First-principles data

Mg2SiGeO6 (R3) by PBEsol → computed min. direct gap 5.072 eV
Cu3In5 (Pm) by PET-OMat-S (machine-learned potential) → V/N 21 A^3/atom
4H-Ag (P63/mmc) by r²SCAN (remark: doubtful) → ⟨vF⟩ 13.53 10⁵ m/s
Co9Pt2Pd (P4/mmm) by SevenNet-l3i5 (machine-learned potential) → Hill-averaged shear modulus GH 92.68 GPa, E_VRH 239.6 GPa, C11 273.7 GPa, C12 149.4 GPa, C13 155.4 GPa, C33 265.3 GPa